Calculated properties

[a search for surface states (r2SCAN+rVV10)] Mg4Te3S (space group I-42m) (remark: may differ on a face or cut of like energy): theoretical band gap narrowing due to unoccupied surface states = 0.00 eV, theoretical energy by which filled surface states extend into the bandgap = 0.20 eV, theoretical portion of the bandgap spanned by surface states = 0.20 eV
[a search for surface states (r2SCAN)] boron subphosphide (space group #166) (remark: may differ on a face or cut of like energy): theoretical band gap narrowing due to unoccupied surface states = 0.49 eV, theoretical energy by which filled surface states extend into the bandgap = 0.75 eV, theoretical portion of the bandgap spanned by surface states = 1.24 eV
[a search for surface states (r2SCAN+rVV10)] ordered GeTe₀.₈₇₅Se₀.₁₂₅ (space group #160) (remark: a learned potential puts a cut that couldn't be used 0.08 J/m² lower; a narrow gap among heavy atoms, without spin-orbit coupling): theoretical band gap narrowing due to unoccupied surface states = 0.00 eV, theoretical energy by which filled surface states extend into the bandgap = 0.00 eV, theoretical portion of the bandgap spanned by surface states = 0.00 eV
[a search for surface states (r2SCAN+rVV10)] luzonite-type Ga₀.₇₅Al₀.₂₅As: theoretical band gap narrowing due to unoccupied surface states = 0.17 eV, theoretical energy by which filled surface states extend into the bandgap = 0.00 eV, theoretical portion of the bandgap spanned by surface states = 0.17 eV
[a search for surface states (r2SCAN)] scheelite-type SrMoO4 (space group I41/a): theoretical band gap narrowing due to unoccupied surface states = 0.00 eV, theoretical energy by which filled surface states extend into the bandgap = 0.07 eV, theoretical portion of the bandgap spanned by surface states = 0.07 eV
[a search for surface states (r2SCAN)] chalcopyrite magnesium germanium arsenide (remark: may differ on a face or cut of like energy): theoretical band gap narrowing due to unoccupied surface states = 0.34 eV, theoretical energy by which filled surface states extend into the bandgap = 0.00 eV, theoretical portion of the bandgap spanned by surface states = 0.34 eV
[a search for surface states (r2SCAN)] ordered CdSn₀.₅Si₀.₅P₂ (space group #82) (remark: may differ on a face or cut of like energy): theoretical band gap narrowing due to unoccupied surface states = 0.49 eV, theoretical energy by which filled surface states extend into the bandgap = 0.00 eV, theoretical portion of the bandgap spanned by surface states = 0.49 eV
[a search for surface states (r2SCAN)] GaGeO₃ (space group #162) (remark: may differ on a face or cut of like energy): theoretical band gap narrowing due to unoccupied surface states = 0.11 eV, theoretical energy by which filled surface states extend into the bandgap = 0.10 eV, theoretical portion of the bandgap spanned by surface states = 0.21 eV
[a search for surface states (r2SCAN)] ZnTe (space group F-43m): theoretical band gap narrowing due to unoccupied surface states = 0.00 eV, theoretical energy by which filled surface states extend into the bandgap = 0.00 eV, theoretical portion of the bandgap spanned by surface states = 0.00 eV
[a search for surface states (r2SCAN)] CuGa₃As₂Te₂ (space group #115) (remark: a narrow gap among heavy atoms, without spin-orbit coupling): theoretical band gap narrowing due to unoccupied surface states = 0.00 eV, theoretical energy by which filled surface states extend into the bandgap = 0.00 eV, theoretical portion of the bandgap spanned by surface states = 0.00 eV
[a search for surface states (r2SCAN)] PtGeS (space group #29): theoretical band gap narrowing due to unoccupied surface states = 0.14 eV, theoretical energy by which filled surface states extend into the bandgap = 0.23 eV, theoretical portion of the bandgap spanned by surface states = 0.37 eV
[a search for surface states (r2SCAN+rVV10)] Tl2MgSnSe4 (space group I-42m) (remark: may differ on a face or cut of like energy; a narrow gap among heavy atoms, without spin-orbit coupling): theoretical band gap narrowing due to unoccupied surface states = 0.00 eV, theoretical energy by which filled surface states extend into the bandgap = 0.00 eV, theoretical portion of the bandgap spanned by surface states = 0.00 eV
[a search for surface states (r2SCAN)] Sr₃Zr₂O₇ (space group #139): theoretical band gap narrowing due to unoccupied surface states = 0.06 eV, theoretical energy by which filled surface states extend into the bandgap = 0.00 eV, theoretical portion of the bandgap spanned by surface states = 0.06 eV
[a search for surface states (r2SCAN)] MgTiN₂ (space group #166): theoretical band gap narrowing due to unoccupied surface states = 0.00 eV, theoretical energy by which filled surface states extend into the bandgap = 0.00 eV, theoretical portion of the bandgap spanned by surface states = 0.00 eV
[a search for surface states (r2SCAN+rVV10)] HgCd₂Te₃ (space group #9) (remark: may differ on a face or cut of like energy): theoretical band gap narrowing due to unoccupied surface states = 0.00 eV, theoretical energy by which filled surface states extend into the bandgap = 0.00 eV, theoretical portion of the bandgap spanned by surface states = 0.00 eV
[a search for surface states (r2SCAN+rVV10)] terbium(III) selenide (space group #62) (remark: may differ on a face or cut of like energy; 4f levels left out): theoretical band gap narrowing due to unoccupied surface states = 0.00 eV, theoretical energy by which filled surface states extend into the bandgap = 0.00 eV, theoretical portion of the bandgap spanned by surface states = 0.00 eV
[a search for surface states (r2SCAN)] yttrium orthoaluminate (space group #62) (remark: may differ on a face or cut of like energy): theoretical band gap narrowing due to unoccupied surface states = 1.68 eV, theoretical energy by which filled surface states extend into the bandgap = 0.45 eV, theoretical portion of the bandgap spanned by surface states = 2.14 eV
[a search for surface states (r2SCAN)] LaY₃Sc₄O₁₂ (space group #6): theoretical band gap narrowing due to unoccupied surface states = 0.14 eV, theoretical energy by which filled surface states extend into the bandgap = 0.48 eV, theoretical portion of the bandgap spanned by surface states = 0.61 eV
[a search for surface states (r2SCAN)] zinc-blende beryllium selenide (space group #216): theoretical band gap narrowing due to unoccupied surface states = 0.29 eV, theoretical energy by which filled surface states extend into the bandgap = 0.00 eV, theoretical portion of the bandgap spanned by surface states = 0.29 eV
[a search for surface states (r2SCAN)] wurtzite-derived Mg2SbN3 (space group Cmc21): theoretical band gap narrowing due to unoccupied surface states = 0.02 eV, theoretical energy by which filled surface states extend into the bandgap = 0.02 eV, theoretical portion of the bandgap spanned by surface states = 0.03 eV
[a search for surface states (r2SCAN)] ordered Mg₀.₇₅Zn₀.₂₅O (space group #221): theoretical band gap narrowing due to unoccupied surface states = 0.59 eV, theoretical energy by which filled surface states extend into the bandgap = 0.19 eV, theoretical portion of the bandgap spanned by surface states = 0.78 eV
[a search for surface states (r2SCAN)] Mg₂AsN₃ (space group #36) (remark: may differ on a face or cut of like energy): theoretical band gap narrowing due to unoccupied surface states = 0.37 eV, theoretical energy by which filled surface states extend into the bandgap = 0.05 eV, theoretical portion of the bandgap spanned by surface states = 0.42 eV
[a search for surface states (r2SCAN)] Ruddlesden-Popper SrLa2Al2O7 (space group I4/mmm): theoretical band gap narrowing due to unoccupied surface states = 0.00 eV, theoretical energy by which filled surface states extend into the bandgap = 0.00 eV, theoretical portion of the bandgap spanned by surface states = 0.00 eV
[a search for surface states (r2SCAN)] YBi₁₅O₂₄ (space group #6) (remark: may differ on a face or cut of like energy; a learned potential puts a cut that couldn't be used 0.12 J/m² lower; the crystal distorts in a learned potential): theoretical band gap narrowing due to unoccupied surface states = 0.00 eV, theoretical energy by which filled surface states extend into the bandgap = 0.13 eV, theoretical portion of the bandgap spanned by surface states = 0.13 eV